Relaxed structures from a DFT study of cleavage through a sheet of Ga on Ir sites in the (111) plane of Ir (Fm-3m); 3.91 Ga per nm² or 1 per 4 primitive cells of the plane, neutral cell, cut between atomic planes 2.22 Å apart

They can include metastable forms, forms that only their symmetry keeps from distorting, and reference structures, such as a clean host or a free molecule. Many lattices were held, and may come from another functional. Learned potentials proposed many of the starting structures, and made any amorphous part.

A slab (1 Ga and 27 Ir atoms), relaxed in r2SCAN with the first 4 atoms held:
28
Lattice="5.4355 0 0 2.7177 4.7073 0 0 0 25.8" pbc="T T F"
Ir 1.359 0.784 12.907
Ir 4.077 0.784 12.907
Ir 2.718 3.137 12.907
Ir 5.436 3.137 12.907
Ir 1.359 0.784 6.299
Ir 4.077 0.782 6.302
Ir 2.716 3.138 6.302
Ir 5.437 3.138 6.302
Ir 2.72 1.57 8.46
Ir 5.434 1.57 8.46
Ir 4.077 3.92 8.46
Ir 6.795 3.922 8.47
Ir 0.001 0 10.674
Ir 2.717 0 10.674
Ir 1.359 2.352 10.674
Ir 4.077 2.353 10.678
Ir 2.717 1.568 15.133
Ir 5.437 1.568 15.133
Ir 4.077 3.924 15.133
Ir 6.795 3.922 15.108
Ir 0.009 0.005 17.351
Ir 2.709 0.005 17.351
Ir 1.359 2.342 17.351
Ir 4.077 2.353 17.36
Ir 4.077 0.789 19.497
Ir 2.722 3.135 19.497
Ir 5.431 3.135 19.497
Ga 1.359 0.784 19.758

A periodic cell of the crystal with a sheet of the guest (GaIr27), relaxed in r2SCAN:
{"group": "R-3m", "cell": {"a": 5.435, "c": 46.645}, "sites": [["Ga", "3a", 0, 0, 0], ["Ir", "6c", 0, 0, 0.1428], ["Ir", "6c", 0, 0, 0.2861], ["Ir", "6c", 0, 0, 0.4289], ["Ir", "9e", 0, 0.5, 0], ["Ir", "18h", 0.0002, 0.5001, 0.1428], ["Ir", "18h", 0.0002, 0.5001, 0.5715], ["Ir", "18h", 0.0017, 0.5008, 0.2857]]}
